DFT results

formula, symmetry, case, functional, remark, result
tetragonal SrTaPt, P4/nmm, -, HSE12s, -, "near-Fermi-level density of states (DOS, window half-width ≈ 0.2 eV) 0.710 states/eV per atom"
tetragonal RhCu3, I4/mmm, -, LDA, -, "near-Fermi-level density of states (DOS, window half-width ≈ 0.2 eV) 0.678 states/eV per atom; avg. Fermi velocity vF 2.219 10⁵ m/s"
monoclinic TaMo2CN2, Cm, -, WC, -, "near-Fermi-level density of states (DOS, window half-width ≈ 0.2 eV) 0.298 states/eV per atom"
Sc3As2S, P-3m1, +2.4% biaxial strain in the (0001) plane, r2SCAN, -, "near-Fermi-level density of states (DOS, window half-width ≈ 0.2 eV) 0.318 states/eV per atom; strain energy 12.27 meV atom⁻¹; average of the two in-plane principal stresses (tension taken as positive) 4.042 GPa"
YCoAl5, P4/mmm, -, HSE06, -, "near-Fermi-level density of states (DOS, window half-width ≈ 0.2 eV) 0.221 states/eV per atom"
rhombohedral BAl4AsSb4, R3m, -, r2SCAN, -, "near-Fermi-level density of states (DOS, window half-width ≈ 0.2 eV) 0.057 states/eV per atom"
tetragonal PtZn2, I4/mmm, -, PBEsol, -, "near-Fermi-level density of states (DOS, window half-width ≈ 0.2 eV) 0.384 states/eV per atom; avg. Fermi velocity vF 6.911 10⁵ m/s; intraband plasma frequency ωp (isotropic average) 7.054 eV; intraband plasma energy for polarisation parallel to the basal plane 6.186 eV; intraband plasma energy for polarisation parallel to the c axis 8.528 eV; direction-averaged ρλ 9.186 10⁻¹⁶ Ω m²"
rhombohedral Zr2GaN, R-3m, keeping the Ti2GaN lattice, PBEsol, -, "near-Fermi-level density of states (DOS, window half-width ≈ 0.2 eV) 0.271 states/eV per atom; avg. Fermi velocity vF 5.732 10⁵ m/s; intraband plasma frequency ωp (isotropic average) 4.643 eV; intraband plasma energy for polarisation parallel to the basal plane 4.739 eV; intraband plasma energy for polarisation parallel to the c axis 4.443 eV; direction-averaged ρλ 14.73 10⁻¹⁶ Ω m²"
rhombohedral Ti2CS, R3m, keeping the Hf2CS lattice, LDA, "doubtful: the average over energy may be far from the value at the Fermi level itself, and can even change the other way", "near-Fermi-level density of states (DOS, window half-width ≈ 0.2 eV) 0.240 states/eV per atom"
trigonal RhPtNiAl3, P3m1, "-4.5% (0001) biaxial strain, out-of-plane dimension fixed", HISS, -, "near-Fermi-level density of states (DOS, window half-width ≈ 0.2 eV) 0.352 states/eV per atom"
rhombohedral InAsO2, R-3m, keeping the InScO2 lattice, r2SCAN, -, "near-Fermi-level density of states (DOS, window half-width ≈ 0.2 eV) 0.160 states/eV per atom; avg. Fermi velocity vF 10.01 10⁵ m/s"
trigonal ZrW2SSe5, P3m1, -, rVV10, -, "near-Fermi-level density of states (DOS, window half-width ≈ 0.2 eV) 0.388 states/eV per atom; arithmetic mean of the Voigt and Reuss shear moduli 28.10 GPa; Young's modulus (Voigt–Reuss–Hill average) 69.16 GPa; second-order elastic constant C11 121.3 GPa; second-order elastic constant C12 18.32 GPa; second-order elastic constant C13 20.78 GPa"
cubic Zr2MoAu, Fm-3m, (001) in-plane biaxial strain of +2%, r2SCAN+D3(BJ)-ATM+SOC, -, "near-Fermi-level density of states (DOS, window half-width ≈ 0.2 eV) 0.796 states/eV per atom; avg. Fermi velocity vF 3.845 10⁵ m/s; strain energy 8.794 meV atom⁻¹; average of the two in-plane principal stresses (tension taken as positive) 3.882 GPa"
Fe2CoPd, Cmmm, -, BLYP, -, "near-Fermi-level density of states (DOS, window half-width ≈ 0.2 eV) 0.973 states/eV per atom; avg. Fermi velocity vF 2.871 10⁵ m/s; spin polarization ratio near the Fermi energy -72.01 %; largest single-site spin moment (m_max) 2.771 Bohr magnetons"
hexagonal V4MgC2Sb, P-6m2, -, mBEEF, -, "near-Fermi-level density of states (DOS, window half-width ≈ 0.2 eV) 0.722 states/eV per atom"
trigonal RaCd2Sb2, P-3m1, under 6 GPa, LDA, -, "near-Fermi-level density of states (DOS, window half-width ≈ 0.2 eV) 0.028 states/eV per atom"